First-principles data

MACE-MPA-0 (machine-learned potential) predicts that NbTiSi$_{4}$ (F222, No. 22) has a bulk modulus of 183 GPa.
PBE+D3(BJ) predicts that In$_{4}$TeSe$_{2}$S (R3m, No. 160) has a unit-cell parameter a of 4.069 Å, a c-axis lattice parameter of 49.72 Å, a volumetric mass density of 5.428 g/cc and a mean NN distance of 2.679 Å.
GGA-PBEsol predicts that In$_{5}$Te$_{3}$S$_{2}$ (I4/mmm, No. 139) (-3% uniaxial strain along [100]) has a c-axis lattice parameter of 29.83 Å, a volumetric mass density of 6.438 g/cc, a mean NN distance of 2.846 Å, a minimum distance from In to its nearest neighbors of 2.653 Å and an average Poisson strain of 1.098 %.
PW91 gives MoW$_{2}$Ta$_{2}$ (I4mm, No. 107) (+3% biaxial strain in the (001) plane) a density of states within about 0.2 eV of the Fermi energy of 0.574 states/eV per atom.
SevenNet-0 (machine-learned potential) gives HfCo2PtSi4 (Pm) a bulk modulus of 159 GPa.
GGA-PBEsol gives ZnSbAsO (P4/nmm, No. 129) (at 12 GPa) a V/N of 14.9 Å3/atom.
PBE+U gives Bi$_{4}$Cd$_{3}$Gd$_{2}$ (Cmce, No. 64) a V/N of 29.4 Å3/atom.
HSE06 predicts that ZnMgO$_{2}$ (P4/mmm, No. 123) (-1% uniaxial strain along [100]) has a computed E$_{g}$ of 3.70 eV. Measurements on Mg0.5Zn0.5O (alloy) find a band gap of 4.5 eV (film).